{"compound": "TiSnS₃Se", "space_group": "P3m1", "method": "r2SCAN+rVV10", "heat of formation [eV atom⁻¹]": -1.01}
{"compound": "InAl3N3As", "space_group": "P3m1", "method": "DFT-PBEsol", "average volume per atom [Å^3/atom]": 14.2}
{"compound": "MoSeTe", "space_group": "P6̄m2", "method": "rev-vdW-DF2", "length of lattice vector a [Å]": 3.416, "lattice parameter c [Å]": 13.54, "ρ [g/cm3]": 7.346, "average nearest-neighbour interatomic distance [Å]": 2.638}
{"compound": "AuCu₃Sn₄", "space_group": "P2/m", "method": "PW91", "remark": "doubtful: the k-mesh, or the interpolation on it, may be too coarse", "DOS within ~0.2 eV of EF [states/eV per atom]": 0.324}
{"compound": "Hg2Zn2SSe3", "space_group": "Pm", "method": "DFT-PBEsol", "average volume per atom [Å^3/atom]": 24.7}
{"compound": "ordered Al₁.₅Ga₀.₅O₃", "space_group": "R3", "method": "DFT-PBE", "mh* (harmonic average over directions) [m_e]": 1.814}
{"compound": "LiCo2GaO4", "space_group": "C2/m", "system": "at 16 GPa", "method": "DFT (LDA)", "DOS within ~0.2 eV of EF [states/eV per atom]": 0.861}
{"compound": "ordered Cd₀.₅Zn₀.₅S", "space_group": "Pmc2₁", "method": "DFT-PBE", "average volume per atom [Å^3/atom]": 23.0}
{"compound": "tetragonal perovskite BTO", "system": "-3% biaxial strain in the (100) plane", "expt.": "unstrained BaTiO3 (P4mm): density 5.9 g/cm³; unstrained BaTiO3 (tetragonal, P4mm): a = 3.994, c = 4.022 Å (polycrystal, X-ray diffraction)", "method": "DFT-PBEsol", "lattice parameter c [Å]": 3.939, "ρ [g/cm3]": 6.319, "average nearest-neighbour interatomic distance [Å]": 2.089, "min. Ti–1NN distance [Å]": 1.880, "d_max from Ti to its first coordination shell [Å]": 2.059, "relative change in the (100) interplanar spacing [%]": 2.150}
{"compound": "NaLiMn₄S₈", "space_group": "F4̄3m", "system": "+0.5% biaxial strain in the (110) plane", "method": "DFT-PBEsol", "ρ [g/cm3]": 3.451, "average nearest-neighbour interatomic distance [Å]": 2.336, "min. Na–1NN distance [Å]": 2.469, "d_max from Na to its first coordination shell [Å]": 2.477, "relative change in the (110) interplanar spacing [%]": -0.600}
{"compound": "MgGeNBi", "space_group": "P3m1", "method": "MACE-MPA-0 (machine-learned potential)", "elastic stiffness coefficient c44 [GPa]": 7.56, "ν_VRH": 0.350}
{"compound": "Rb2MnW3O12", "space_group": "R-3m", "method": "PBE+U", "magnetization M [μB/atom]": 0.17}